Computed values

At the PET-MAD-S 1.6+D3(BJ) (machine-learned potential) level, WGa3Sc3O12 (R3) shows an atomic volume of 10.8 Å3/atom. According to PBEsol, TlAgTiMg (F-43m) (with the lattice vectors of MgHfAgTl) (remark: without LO-TO splitting) has a top zone-centre optical mode of 233 cm⁻¹. According to PBEsol, beta1-ZnNi has a crystal density of 8.947 g/cc, a mean nearest-neighbor separation of 2.484 Å, a length of lattice vector a of 2.672 Å, a c-axis lattice parameter of 3.226 Å and a mean distance d_avg of the 8 nearest atoms from the Zn site of 2.484 Å. When ZnNi (P4/mmm) is measured, a = 2.747, c = 3.178 Å (tetragonally distorted CsCl type). According to EAM (force field), Co4WTi (F-43m) (+2.25% equibiaxial strain in (111)) has a strain energy of 12.64 meV/atom and an average in-plane stress (tensile positive) of 6.671 GPa. According to r2SCAN, WCa3O6 (R-3) (+2% equibiaxial strain in (0001)) has a length of lattice vector a of 9.577 Å, a c-axis lattice parameter of 10.77 Å, a crystal density of 4.661 g/cc, a mean nearest-neighbor separation of 2.049 Å, a distance from tungsten to the closest atom in its first coordination shell of 1.939 Å and a longest W–X distance (X = first-shell neighbor) of 1.945 Å. At the PBE level, Nb3ZrN4 (R-3m) shows a length of lattice vector a of 3.161 Å, a c-axis lattice parameter of 30.77 Å, a crystal density of 7.968 g/cc, a mean nearest-neighbor separation of 2.221 Å, a distance from niobium to the closest atom in its first coordination shell of 2.206 Å and a longest Nb–X distance (X = first-shell neighbor) of 2.228 Å. According to PET-MAD-S 1.6 (machine-learned potential), Cs2S (P6_3/mmc) has an incompressibility of 19 GPa. When Cs2S (Pnma) is measured, the bulk modulus is 6.7 GPa. At the PBEsol level, ZnSiN2 (P3m1) (+1% uniaxial strain along [0001]) shows an avg. transverse strain εT of -0.191 %.